elementary step HCOOH* → HCOO* + H* on Cl-covered Mo(321) with 7.2 preadsorbed Cl atoms per nm², supercell area of 1.11 nm²
functional: RPBE//rev-vdW-DF2
remark: not checked against measurements; the layer rearranges into a higher form than its reference, and a lower one may exist
reaction energy (each species adsorbed separately): -0.90 eV

a-Si:H supercell of composition H12Si108 (hydrogen atomic fraction 10%), reaction Si-H + H2S → Si-SH + H2 of one molecule with one Si-H bond, bond length 1.5 Å (site chosen for a low product energy), attacked Si bonded to 1 H and 3 Si, leaving H bonded to 1 Si
functional: PBE0-D3(BJ) on r²SCAN+rVV10 geometries
remark: the same calculation in r2SCAN+rVV10 missed its lab check on reaction energies; a learned potential made the glass; some cells of the glass have a lower form
reaction energy (from the free gas and the empty glass, with the by-product removed to the gas, negative if favourable): -0.76 eV

reaction Al(CH3CH(CH2)CH3)(N(CH3)2)* → Al(CH3CH(CH2)CH3)* + N(CH3)2* on Al-terminated D023-ZrAl3(110)
functional: r²SCAN+rVV10//rev-vdW-DF2
remark: this method puts whole depositions too far uphill
reaction energy (each species adsorbed separately): -0.03 eV

Si27C18O45H54 model of porous organosilicate glass (SiCOH) with two methyls for every three silicon atoms, reaction Si-O + CH3OH → Si-OCH3 + H-O of one molecule with one Si-O bond, one representative site, d(Si–O) = 1.62 Å, ∠Si–O–Si = 150°, attacked Si bound to 3 O + 1 C, leaving O to 2 Si
functional: PBE0-D3(BJ) on r²SCAN+rVV10 geometries
remark: the same calculation in r2SCAN+rVV10 missed its lab check on reaction energies; the glass is a bond-switching model
reaction energy (from the free gas and the empty glass, negative if favourable): 0.17 eV

the reaction Ti(CH3NCH2)(N(CH3)2)Cl2* → Ti(N(CH3)2)Cl2* + CH3NCH2* on Si/Ti-terminated Ti5Si3(0001)
functional: r²SCAN+rVV10//rev-vdW-DF2
remark: this method puts whole depositions too far uphill; run without spin, with rev-vdW-DF2's change with spin added; the program warned about an electronic state
reaction energy (each species adsorbed separately): -1.10 eV

fluorinated β-Ga2O3(010), with 11.6 F per nm², ligand transfer F* + TiCl4 → Cl* + TiFCl3, which hands Cl to a top Ga atom (originally bonded to 3 F and 2 O; already with 1 Cl in place of as many F), 1.37 nm² cell
functional: RPBE//r²SCAN+rVV10
remark: not checked against measurements; the ligand ends on another atom; the surface is metastable, as it has a lower form
reaction energy (from the most strongly bound state found to the separated products): -0.20 eV

bare AlN(10-10), reaction Si2Cl6 → SiCl3* + SiCl3* (dissociative adsorption; SiCl3 = trichlorosilyl), 0.93 nm² cell
functional: r²SCAN+rVV10
remark: not checked against measurements
reaction energy (from the separated reactants to the product): -3.31 eV

bare β-Si3N4(0001), reaction Ti(NMe2)3* → Ti(NMe2)2* + NMe2* (further dissociation; following Ti(NMe2)4 → Ti(NMe2)3* + NMe2*; the grafted Ti is bonded to three N of the surface), cell area 1.50 nm²
functional: r²SCAN+rVV10
remark: not checked against measurements; the initial surface has a lower form
reaction energy: -1.07 eV

*Hf(NH2)F2 → *Hf(NH)F2 + *H on the Hf/N-terminated HfN(100) facet
functional: RPBE//rev-vdW-DF2
remark: this method puts whole depositions too far uphill
reaction energy (each species adsorbed separately): -0.33 eV

reaction AlH2(iPr-amd)* → AlH2* + iPr-amd* on Al/Cu-terminated η2-CuAl(001) (axes b < c < a), iPr-amd: N,N'-diisopropylacetamidinate
functional: rev-vdW-DF2
remark: this method puts whole depositions too far uphill
reaction energy (each species adsorbed separately): -0.04 eV

reaction Rh(EtCp)(chd)* + O* → Rh(cyclo[CH2CHCHCHCHCH])(EtCp)* + OH* on Rh(100), chd: 1,3-cyclohexadiene
functional: optB88-vdW//rev-vdW-DF2
remark: this method puts whole depositions too far uphill; an adsorbate's ring lies on the surface, and has nearly left its metal
reaction energy (each species adsorbed separately): -3.36 eV

borophosphosilicate glass (Si28B6P4O75, B:P:Si = 3:2:14), reaction B-O + CH3OH → B-OCH3 + H-O of one molecule with one B-O bond, for one 1.38 Å B–O bond chosen for a low-energy transition state, attacked B bonded to 3 O, leaving O bonded to 1 B and 1 Si with a bond angle of 127°
functional: r²SCAN+rVV10
remark: this method missed its lab check on reaction energies; the glass is a bond-switching model
reaction energy (from the free gas and the empty glass, negative if favourable): -0.69 eV

*CH2CH(CH2)O + *O → *CH2CH(CH)O + *OH on Pt(111)
functional: rev-vdW-DF2
remark: not checked against measurements
reaction energy (each species adsorbed separately): 0.58 eV

clean Si(001)-(2×1) surface, reaction GeH3C4H9(g) → GeH2C4H9* + H* (dissociative adsorption) at neighbouring atoms of two dimers in one row (bare Si and bare Si), cell area 2.36 nm²
functional: r²SCAN+rVV10
remark: not checked against measurements; a state with two lone dangling bonds may have a lower, spin-polarized form
reaction energy (from the separated reactants to the product): -2.48 eV

CH3C(CH3)NCHCHN* → CH3C(CH2)NCHCHN* + H* on the Al-terminated NiAl(100) surface
functional: optB88-vdW//rev-vdW-DF2
remark: not checked against measurements
reaction energy (each species adsorbed separately): -0.56 eV

reaction MeCpH* → (MeCp)* + H* on the Ir(100) surface, MeCpH: 1-methylcyclopentadiene
functional: rev-vdW-DF2
remark: not checked against measurements
reaction energy (each species adsorbed separately): -0.72 eV